ordered Sn0.25Si0.75C (P3m1, No. 156), neutral silicon vacancy (site 2 of 3), biaxially strained by -1.5% in the (0001) plane (ordered-cell indices), supercell of 32 atoms by r2SCAN => net spin magnetic moment per cell 0.062 Bohr magnetons, largest local magnetic moment (spin contribution) 0.011 Bohr magnetons
sodium lanthanum oxide(001) slab (I41/amd, No. 141), 8.5 Å thick film by PBEsol => average distance from each atom to its closest neighbor 2.373 Å, film thickness measured between the outermost atomic centers 5.766 Å, minimum interatomic distance 2.321 Å